With MACE-MPA-0 (machine-learned potential), we obtain for BAl3N2P2 (P3m1) a frequency of the lowest Γ-point optical mode (negative values denote imaginary frequencies) of -504.5 1/cm.
Calculations on Al6P2As3Sb (P3m1) with HISS yield a calculated min. direct gap of 1.522 eV.
With DFT-PBEsol, we obtain for ordered Mg0.5Zn0.5O (R3m) (+1% isotropic strain within the (0001) plane) a unit cell dimension a of 3.267 angstrom, a unit cell dimension c of 15.59 angstrom, a crystal density of 4.207 g/cm3, an average nearest-neighbor distance of 1.977 angstrom, a shortest center-to-vertex distance in the Mg coordination polyhedron of 1.976 angstrom and a longest Mg bond length in the first coordination shell of 1.981 angstrom.
Calculations on Ca4GeSe5 (I4) with PET-OMAD-S (machine-learned potential) yield an elastic modulus C44 of 21.40 GPa, a VRH Poisson's ratio of 0.233, an isotropic aggregate VP of 4.594 km/s, a transverse elastic wave velocity in the polycrystal of 2.710 km/s and a Debye characteristic temperature from elastic data of 306.5 K.
Calculations on PtTe (R-3m) (-2.4% uniaxial strain along [1-100]) with N12-SX yield a density of states N(E) averaged over approximately EF ± 0.2 eV of 0.375 states/eV per atom and an average Fermi velocity of 9.504 10⁵ m/s.
With DFT-PBEsol, we obtain for the V-Rh compound VRh (Cmmm) (uniaxial strain ∥ [001]: +0.8%) a density of states N(E) averaged over approximately EF ± 0.2 eV of 0.822 states/eV per atom, an average Fermi velocity of 2.661 10⁵ m/s, a strain energy of 0.835 meV atom⁻¹ and a tension-positive uniaxial stress of 2.680 GPa.
Calculations on Pt4InGa3Ge4 (platinum indium gallium germanide) (P-43m) with DFT-PBEsol yield a density of states N(E) averaged over approximately EF ± 0.4 eV of 0.319 states/eV per atom, a modulus of rigidity (Hill average) of 25.48 GPa, a VRH Young's modulus of 71.65 GPa, an elastic modulus C11 of 157.1 GPa, an elastic modulus C12 of 112.4 GPa and an elastic modulus C44 of 27.81 GPa.
Calculations on BeCdSe2 (P-4m2) with WC yield a calculated bandgap of 1.37 eV.